DFT results

crystal	space group	system	theory	remark	calculated band gap [eV]
tetragonal BaPbHf2O6	P4/mmm	biaxially strained by +0.8% in the (001) plane	HSE06@PBE	doubtful: the step to a band edge, which was taken from another method's bands, may not hold here	4.84
monoclinic Ta3VO10	Pm	biaxially strained by +2% in the (001) plane	PBE0	-	3.59
rhombohedral ordered AlP0.75Sb0.25	R3m	uniaxial strain ∥ [0001]: -1%	PBE	-	0.18
BaAl2SnO6	R32	at 2.5 GPa	HSE06@PBE	-	1.71
hexagonal ordered KCd0.5Zn0.5As	P-6m2	-	r2SCAN0	-	1.34
monoclinic WGePbO6	P2	-	HSE06@PBE	-	4.87
rhombohedral ordered Sn0.2Si0.8C	R3m	biaxially strained by +3% in the (0001) plane	HSE06	-	1.84
trigonal MgCdHgSe3	P3m1	biaxially strained by -0.8% in the (11-20) plane	r2SCAN	-	0.63